compound  symmetry  case  functional  electron work function [eV]  lab value
α-elemental mercury (10-11) surface  -  -  r2SCAN+rVV10  4.25  Hg (solid, R-3m): work function 4.49 eV (83 to 234 K, photoelectric threshold)
FePd8  I4/mmm  (110) surface  r2SCAN  4.89  -
N2TaZr3 (011) surface  Cmcm  -  r2SCAN  3.92  -
CaMgPd (112) surface  Pnma  -  r2SCAN  3.36  -
BaCu2Ga  R-3m  (11-26) surface  PBEsol  3.03  -
La3P4Rh4 (107) surface  Immm  -  r2SCAN  3.45  -
AlB2Ir5Sc2 (111) surface  P4/mbm  -  r2SCAN  4.00  -
γ-CuTi-type AgTi (001) surface  -  -  r2SCAN  3.62  -